| Compound | Space group | Case | measured | Theory | Remark | Result |
|---|---|---|---|---|---|---|
| ordered AlAs0.5Sb0.5 | P3m1 | +2% (0001) biaxial strain | - | GGA-PBEsol | without LO-TO splitting | highest optical phonon frequency at Γ 346 1/cm |
| InGaAlSb3 | Imm2 | +1% biaxial strain in the (100) plane | - | GGA-PBEsol | - | longest Al–X distance (X = first-shell neighbor) 2.690 Å; strain along the (100) plane normal -0.615 % |
| Al2GaP3 | P3m1 | - | - | GLLB-SC | - | theoretical VBM–CBM gap 2.74 eV |
| ordered AlSe0.5S0.5 | P3m1 | under 4.5 GPa | - | PBE+D3(BJ) | - | unit-cell parameter a 3.555 Å; cell parameter along the c axis 15.12 Å; crystal density 3.312 g/cm^3; avg. NN distance r_NN 2.347 Å; mean distance d_avg of the 4 nearest atoms from the Al site 2.391 Å |
| Mg3Zn4O7 | Imm2 | - | - | rigid-ion Morse (force field) | - | K_0 138 GPa |
| Cd5SSe4 | R3m | +3% biaxial strain in the (001) plane | - | GGA-PBEsol | - | average volume per atom 28.4 Å^3/atom |
| SnSe2 | Fd-3m | on the lattice of SnS2 | unstrained SnSe2 (phase not stated): band gap = 1.0 eV (single crystal, indirect, forbidden transitions, optical absorption) | r²SCAN | - | theoretical VBM–CBM gap 0.00 eV |
| MnS2 | Pa-3 | -1.5% uniaxial strain along [111] | unstrained MnS2 (pyrite, Pa-3): ordered moment = 5 μB (for Mn) | HSE | - | maximum spin magnetic moment on a single atom 1.126 μ_B |